Computed values

| Compound | System | Functional | Remark | Result |
|---|---|---|---|---|
| amorphous InGaZnO_x (In/Ga/Zn molar ratio 10/1/1) | In atom (bonded to 5 O; to 6 O without the defect; 2.66 Å from the defect) at an O vacancy (charge +2; the missing O was bonded to 4 In; nearest metals In at 2.1 Å, In at 2.4 Å, In at 2.4 Å, In at 2.7 Å and In at 3.6 Å) | HSE06 on r2SCAN geometries | such values missed their lab check, which had only other elements; a learned potential made the glass | QCC C_Q for In-115 -325 MHz |
| amorphous InGaZnO_x (In/Ga/Zn molar ratio 2/1/2) | In atom (bonded to 5 O; 2.68 Å from the defect) at interstitial H (charge +1; as a hydroxyl; nearest metals Zn at 2.3 Å, Ga at 2.5 Å, Zn at 2.5 Å, In at 2.7 Å and Ga at 2.9 Å) | r²SCAN | such values missed their lab check, which had only other elements; a learned potential made the glass | QCC C_Q for In-115 -156 MHz; quadrupolar asymmetry parameter η_Q 0.79 |
| amorphous InGaZnO_x (In/Ga/Zn molar ratio 5/1/6) | In atom (bonded to 5 O; 3.37 Å from the defect) at an O vacancy with one H 2.4 Å away (charge -1; as H on metal; the missing O was bonded to 1 In and 2 Zn; the metals nearest to the vacant site are Zn at 1.5 Å, Zn at 1.6 Å, In at 2.4 Å, Zn at 2.8 Å and Zn at 2.9 Å) | HSE06 on r2SCAN geometries | such values missed their lab check, which had only other elements; a learned potential made the glass; it may ionize in a larger cell; metals trap two of the electrons, and in HSE06 such forms are almost never as stable as charge +1 | QCC C_Q for In-115 296 MHz |
| a-In-Ga-O (cation ratio In:Ga = 1:2) | In atom (with a share of the trapped electrons; neighbours O at 2.16, 2.20, 2.22 and 2.22 Å; nearest metal In at 2.87 Å; 2.96 Å from the defect) at an O vacancy holding one H (charge -1; as H on metal; the missing O was bonded to 1 In and 2 Ga; nearest metals Ga at 1.8 Å, In at 2.1 Å, Ga at 2.4 Å, In at 3.0 Å and Ga at 3.6 Å) | r²SCAN | such values missed their lab check, which had only other elements; a learned potential made the glass; it may ionize in a larger cell; metals trap two of the electrons, and in HSE06 such forms are almost never as stable as charge +1 | QCC C_Q for In-115 210 MHz; quadrupolar asymmetry parameter η_Q 0.38 |
| amorphous In-Zn oxide (In:Zn = 5:1) | In atom (neighbours O at 2.13, 2.17, 2.20, 2.34 and 2.42 Å; H at 1.80 Å; nearest metal In at 3.23 Å; 1.8 Å from the defect) at an O vacancy holding two H (charge 0; as two H on metals; the missing O was bonded to 3 In; nearest metals In at 2.0 Å, In at 2.3 Å, In at 2.5 Å, Zn at 2.9 Å and In at 3.4 Å) | HSE06 on r2SCAN geometries | such values missed their lab check, which had only other elements; a learned potential made the glass | QCC C_Q for In-115 350 MHz; quadrupolar asymmetry parameter η_Q 0.48 |
| a-In-Zn-O (cation ratio In:Zn = 1:1) | In atom (bonded to 5 O at 2.08 to 2.18 Å), non-defective cell, melt-quench realization 6 | LAK on r2SCAN geometries | such values missed their lab check, which had only other elements; a learned potential made the glass | QCC C_Q for In-115 281 MHz |
| In₂O₃ (amorphous) | In atom (bonded to 5 O and 1 H; to 6 O without the defect; 2.13 Å from the defect) at an O vacancy holding two H (charge +2; as one H on metal and a hydroxyl; the missing O was bonded to 4 In; nearest metals In at 2.0 Å, In at 2.3 Å, In at 2.4 Å, In at 2.9 Å and In at 4.0 Å) | r²SCAN | such values missed their lab check, which had only other elements; a learned potential made the glass | QCC C_Q for In-115 -231 MHz; quadrupolar asymmetry parameter η_Q 0.71 |
| amorphous In-Ga-Zn oxide (In:Ga:Zn = 3:1:2) | In atom (with a share of the trapped electrons; neighbours O at 2.06, 2.15 and 2.16 Å; nearest metal In at 2.87 Å; 1.28 Å from the defect) at an O vacancy with one H 4.0 Å away (charge -1; as H on metal; the missing O was bonded to 2 In and 2 Zn; the metals nearest to the vacant site are In at 1.3 Å, In at 1.7 Å, In at 2.8 Å, Zn at 3.8 Å and Ga at 3.8 Å) | r²SCAN | such values missed their lab check, which had only other elements; a learned potential made the glass; metals trap two of the electrons, and in HSE06 such forms are almost never as stable as charge +1 | QCC C_Q for In-115 379 MHz; quadrupolar asymmetry parameter η_Q 0.51 |
| a-In-Zn-O (cation ratio In:Zn = 1:2) | In atom (neighbours O at 2.10, 2.10, 2.12, 2.23 and 2.24 Å; nearest metal Zn at 2.98 Å; 2.97 Å from the defect) at an O vacancy (charge +2; the missing O was bonded to 2 In and 2 Zn; nearest metals Zn at 2.2 Å, Zn at 2.7 Å, In at 2.8 Å, In at 3.0 Å and Zn at 3.1 Å) | r²SCAN | such values missed their lab check, which had only other elements; a learned potential made the glass | QCC C_Q for In-115 315 MHz; quadrupolar asymmetry parameter η_Q 0.65 |
| amorphous InGaZnO_x (In/Ga/Zn molar ratio 4/1/1) | In atom (bonded to 5 O; 3.47 Å from the defect) at interstitial H (charge -1; as H on metal; nearest metals In at 1.8 Å, In at 3.1 Å, In at 3.4 Å, In at 3.5 Å and In at 3.5 Å) | HSE06 on r2SCAN geometries | such values missed their lab check, which had only other elements; a learned potential made the glass; usually not the lowest form at this charge | QCC C_Q for In-115 282 MHz |
| amorphous InGaZnO_x (In/Ga/Zn molar ratio 2/3/1) | In atom (bonded to 6 O at 2.16 to 2.29 Å), non-defective cell, melt-quench realization 4 | r2SCAN with semicore states | such values missed their lab check, which had only other elements; a learned potential made the glass | QCC C_Q for In-115 -135 MHz |
| a-In-Zn-O (cation ratio In:Zn = 1:3) | In atom (bonded to 6 O; 3.98 Å from the defect) at an O vacancy (charge 0; the missing O was bonded to 2 In and 2 Zn; nearest metals In at 1.5 Å, In at 2.0 Å, Zn at 2.5 Å, Zn at 2.9 Å and Zn at 3.0 Å) | LAK on r2SCAN geometries | such values missed their lab check, which had only other elements; a learned potential made the glass; includes a lasting rearrangement of the glass | QCC C_Q for In-115 -66 MHz |
| a-In-Ga-O (cation ratio In:Ga = 3:1) | In atom (bonded to 5 O at 2.04 to 2.44 Å), non-defective cell, melt-quench realization 8 | r2SCAN with semicore states | such values missed their lab check, which had only other elements; a learned potential made the glass | QCC C_Q for In-115 245 MHz |
| InGaZnO₄ (amorphous) | In atom (bonded to 5 O; 3.68 Å from the defect) at an O vacancy with one H 3.5 Å away (charge -1; as H on metal; the missing O was bonded to 3 In and 1 Ga; the metals nearest to the vacant site are In at 1.6 Å, In at 1.8 Å, In at 2.2 Å, Zn at 3.5 Å and Ga at 3.6 Å) | HSE06 on r2SCAN geometries | such values missed their lab check, which had only other elements; a learned potential made the glass; metals trap two of the electrons, and in HSE06 such forms are almost never as stable as charge +1 | QCC C_Q for In-115 -131 MHz |
| amorphous InGaZnO_x (In/Ga/Zn molar ratio 5/1/3) | In atom (bonded to 5 O and 1 H; to 5 O without the defect; 2.34 Å from the defect) at an O vacancy with one H 2.4 Å away (charge -1; as H on metal; the missing O was bonded to 2 In, 1 Ga and 1 Zn; the metals nearest to the vacant site are In at 1.5 Å, In at 1.8 Å, Zn at 2.6 Å, Ga at 2.9 Å and Zn at 3.7 Å) | LAK on r2SCAN geometries | such values missed their lab check, which had only other elements; a learned potential made the glass; it may ionize in a larger cell; metals trap two of the electrons, and in HSE06 such forms are almost never as stable as charge +1; the sign means little, as η is near 1 | QCC C_Q for In-115 127 MHz |
| amorphous InGaZnO_x (In/Ga/Zn molar ratio 1/1/4) | In atom (with a share of the trapped electrons; neighbours O at 2.06, 2.09 and 2.13 Å; nearest metal Zn at 2.72 Å; 1.82 Å from the defect) at an O vacancy holding one H (charge -1; as H on metal; the missing O was bonded to 1 In and 2 Zn; nearest metals Zn at 1.6 Å, Zn at 1.8 Å, In at 1.8 Å, Zn at 2.8 Å and In at 2.9 Å) | HSE06 on r2SCAN geometries | such values missed their lab check, which had only other elements; a learned potential made the glass; metals trap two of the electrons, and in HSE06 such forms are almost never as stable as charge +1 | QCC C_Q for In-115 -195 MHz; quadrupolar asymmetry parameter η_Q 0.71 |